DFT results

With harmonic transition-state theory on r²SCAN+rVV10//rev-vdW-DF2, we obtain for the reaction MoOCl3* → MoCl3* + O* on Mo(110) precovered with 3.6 C2H5 per nm² (1.12 nm² cell) (remark: the same calculation in rev-vdW-DF2 missed its lab check on clean surfaces' barriers; the layer rearranges into a higher form than its reference, and a lower one may exist; only an estimate, as no saddle converged; may be too fast, as any rise to the separated fragments isn't counted) a log10 γ (reaction probability per gas-phase collision with the surface, no blocking by the layer, 300 °C) of 0.0.